Computed values

Hf3P(0 1 0) (Cmcm) (10.2 Å thin film) was studied in r2SCAN, where its density of electronic states g(E) within roughly 0.2 eV on either side of the Fermi level equals 0.872 states/eV per atom.

Within r2SCAN, the (100) surface of Pd2Cu2InSn (I4mm) (5.6 Å film) is found to have a density of electronic states g(E) within roughly 0.2 eV on either side of the Fermi level of 0.382 states/eV per atom.

Within PBEsol, Hf4CN3 (P-3m1) is found to have a density of electronic states g(E) within roughly 0.2 eV on either side of the Fermi level of 0.242 states/eV per atom, an arithmetic mean of the Voigt and Reuss shear moduli of 168.2 GPa, an aggregate Young's modulus Y (VRH) of 416.6 GPa, an elastic stiffness coefficient c11 of 527.0 GPa, an elastic stiffness coefficient c12 of 155.4 GPa and an elastic stiffness coefficient c13 of 111.5 GPa.

CoNiGe(10-10) (P-62m) (17.1 Å thin film) was studied in HSE06, where its density of electronic states g(E) within roughly 0.2 eV on either side of the Fermi level equals 0.231 states/eV per atom, its spin polarization P close to the Fermi level equals 5.50 % and its maximum local spin moment equals 1.878 μ_B.

Within r2SCAN+SOC, BaRh2Sn(10-10) (P6_3/mmc) (3.9 Å thin film) is found to have a density of electronic states g(E) within roughly 0.2 eV on either side of the Fermi level of 0.974 states/eV per atom.

YbFe4Ge2(0 0 1) (P4_2/mnm) (9.4 Å thin film) was studied in PBEsol (remark: doubtful), where its density of electronic states g(E) within roughly 0.2 eV on either side of the Fermi level equals 1.308 states/eV per atom.

Within r2SCAN, a (10-10)-oriented film of TiCoGe (~10 Å thick, indexed on the ordered crystal's axes, outermost Co replaced by Mo) is found to have a density of electronic states g(E) within roughly 0.2 eV on either side of the Fermi level of 0.709 states/eV per atom.

Within rVV10, a two-dimensional (2D) nanosheet of Hf3Zr2S6Te4 (Cm) (2-layer slab) is found to have a density of electronic states g(E) within roughly 0.2 eV on either side of the Fermi level of 0.158 states/eV per atom.

Within PBEsol, Pd6AuSb2 (C2/m) is found to have a density of electronic states g(E) within roughly 0.2 eV on either side of the Fermi level of 0.469 states/eV per atom, an arithmetic mean of the Voigt and Reuss shear moduli of 24.59 GPa, an aggregate Young's modulus Y (VRH) of 70.20 GPa, a Poisson's ratio from the Hill-averaged bulk and shear moduli of 0.427, a vL (polycrystal) of 3.961 km/s and a transverse acoustic velocity vT in polycrystalline form of 1.413 km/s.

Within PBEsol, Sc4HfAl2(10-11) (R-3m) (12.3 Å thin film) is found to have a density of electronic states g(E) within roughly 0.2 eV on either side of the Fermi level of 1.219 states/eV per atom.

The (100) surface of Co2Pt (Pnma) (10.3 Å film) was studied in HSE06 (remark: doubtful: the cells may be in different spin or electronic states, so their differences needn't come from the stated change), where its density of electronic states g(E) within roughly 0.2 eV on either side of the Fermi level equals 0.286 states/eV per atom, its spin polarization P close to the Fermi level equals -2.45 % and its maximum local spin moment equals 2.384 μ_B.

Within LDA, Bi2SbTe (R-3m) (remark: doubtful: it relaxed to a cell whose proportions differ from the given one's by over 8%) is found to have a density of electronic states g(E) within roughly 0.2 eV on either side of the Fermi level of 0.650 states/eV per atom and a ⟨vF⟩ of 10.35 10⁵ m/s.

Within r2SCAN+SOC, the (110) surface of Zr2NbBi (P4/mmm) (10.4 Å film) is found to have a density of electronic states g(E) within roughly 0.2 eV on either side of the Fermi level of 0.792 states/eV per atom.

Within vdW-DF-C09, Pt4Ag (R-3m) is found to have a density of electronic states g(E) within roughly 0.2 eV on either side of the Fermi level of 1.392 states/eV per atom.

Within PBEsol, Zr2N(0 0 1) (I4_1/amd) (7.1 Å thin film) is found to have a density of electronic states g(E) within roughly 0.2 eV on either side of the Fermi level of 0.557 states/eV per atom.

The (100) surface of Zr4NiGe (I422) (9.7 Å film) was studied in HSEsol, where its density of electronic states g(E) within roughly 0.2 eV on either side of the Fermi level equals 0.891 states/eV per atom.